Simulation summary

Si-I, substitutional Se dopant neighboring a substitutional Pt dopant (Se_Si–Pt_Si), charge +1, spin 1/2, about C1 symmetry, nucleus: Pt with 3 Si at 2.32 to 2.34 Å and 1 Se at 2.52 Å, part of the defect and with the most spin
functional: DD-PBE0 on HSE06 geometries
remark: transition-metal guests' couplings missed their lab check; sensitive to the k-mesh; much of the isotropic part may be the PAW potential's error; rough, as it's sensitive to the k-mesh; the orbital term is left out, and may be large
isotropic hfcc for ¹⁹⁵Pt: -210 MHz

Bi at an Ta site in a-Ta4N5, average over sites
functional: PBEsol on r²SCAN geometries
remark: not checked against measurements; a learned potential made the glass; some hops differ from the host atom's; only 2 sites gave a value; sites were chosen for an easy hop of the host's atom
Eb(solute–V_Ta), neighbouring pair, positive for attraction: -0.01 eV
ΔQ relative to Ta self-diffusion (ΔEm − Eb, vacancy mechanism, Eb > 0 for attraction): -0.06 eV

a 4-atom Zn cluster on bare cubic TaN(100), distorted, unreacted with the surface
functional: RPBE
remark: the same calculation in r2SCAN+rVV10 missed its lab check; a soft, vacancy-free slab, unlike the real crystal
relative energy of the upright or heaped isomer with respect to the flat-lying isomer: 0.49 eV

*CH2CCHCCH → *CH2CCHCC + *H on NiAl(100) (Al-terminated)
functional: rev-vdW-DF2
remark: this method missed its lab check
forward barrier Ea,fwd, referenced to the adsorbed reactant: 1.34 eV
apparent activation barrier, referenced to the gas-phase reactant: -3.21 eV

glassy SiO_x at x = 1.5 (Si44O66 structural model), reaction Si-O + NH3 → Si-NH2 + H-O of one molecule with one Si-O bond, at one 1.62 Å bond picked as typical, with the attacked Si bonded to 3 O and 1 Si, and the leaving O to 2 Si at an angle of 150° to the bond, at the transition state
functional: r²SCAN+rVV10
remark: the glass is a bond-switching model
Bader charge on the attacked Si atom: 2.50 e
leaving O Bader charge: -1.50 e
Bader charge q of the N from the incoming molecule: -1.56 e
net atomic charge of the transferred H from Bader analysis: 0.62 e

8-formula-unit perovskite BaZrO3 cell containing 1 Ga and 1 Ta in place of Zr atoms, stress-free P4/m structure, most stable ordering found, pseudocubic frame with a ≤ b ≤ c
functional: PBEsol on r²SCAN+rVV10 geometries
remark: not checked against measurements; its symmetry isn't settled
average oxygen Born charge along a: -2.91 e
mean O BEC along b: -2.91 e
mean oxygen Born dynamical charge along c: -2.91 e

WO3 in #14, Ba substitutional on W (Ba_W), μi = μi(pure element) for every species
functional: rev-vdW-DF2 with HSE06 band edges
remark: not converged with the cell's size; not checked against measurements
defect formation energy at mid-gap: 6.07 eV
energetically most favorable charge state, Fermi level halfway between VBM and CBM: 0.00 e

amorphous Si3N4 with 4.3 NH2 and 4.3 NH per nm², band of the antisymmetric N-H stretch of NH2 bonded to Si (the higher in wavenumber of 2 such; one mode per cell) at the reacting site before the step N-H* + SiMe3(NMe2) → N-SiMe3* + HNMe2, 1.2 nm² cell
functional: DFT (PBEsol)
remark: not checked against measurements; one small patch, and a learned potential made the glass
IR intensity per cell with the field normal to the surface: 3.9 km/mol

monoclinic Ga2O3, Fe substitutional on Ga neighboring a C substitutional on O (Fe_Ga–C_O), charge +3, spin 2, on the Ga site with 6 O at a mean 2.00 Å and the O site with 3 Ga at a mean 1.87 Å, about Cs symmetry, nucleus: O with 3 Ga at 1.87 to 2.09 Å and 1 Fe at 2.15 Å, 2.15 Å from the atom with the most spin
functional: PBEsol on HSE06 geometries
isotropic ¹⁷O hyperfine constant A_iso: -12.0 MHz
A_dip(¹⁷O) (A∥ = A_iso + 2A_dip): -3.31 MHz
e²qQ/h for ¹⁷O: 2.99 MHz
∫(ρ↑ − ρ↓) dV over the atom's Voronoi cell: 0.083 electrons

Ir in #225, (111) cleavage through a layer of substitutional Ag on Ir sites, 1 Ag per 4 primitive in-plane unit cells (planar density 3.91 × 10¹⁴ cm⁻²), electrically neutral cell, fracture plane between layers initially 2.22 Å apart
functional: RPBE on rescaled r²SCAN geometries
remark: the same calculation in r2SCAN missed its lab check
segregation energy per Ag atom from the bulk to the relaxed fracture surface (negative for an embrittler): -1.22 eV
relative change in relaxed work of separation with respect to the pure crystal: -18.0 %

bixbyite In2O3 in Ia-3, N on O's site next to Zn on In's site, charge +4, C1 symmetry, local vibrational mode: the 2nd highest of 4 found about its light atoms, mainly a stretch of O-N
functional: DFT (r2SCAN)
remark: its lab check passed, but had no case like this; the defect has a further local mode, which wasn't calculated
change in harmonic vibrational frequency on ¹⁵N labelling of the ¹⁴N atom of the defect: -27.4 cm^-1
change in harmonic vibrational frequency on ¹⁸O labelling of one ¹⁶O lying 1.25 Å from the N of the defect: -24.3 cm^-1

bare Ru(0001), band of the rock of CH2 bonded to C and three Ru (one mode per cell) at the reacting site before the step ZnEt* → Zn* + Et* (earlier: ZnEt2 dissociates at its bond to Et), 1.0 nm² cell
functional: rev-vdW-DF2
remark: not checked against measurements
IR intensity per cell with the field normal to the surface: 0.0 km/mol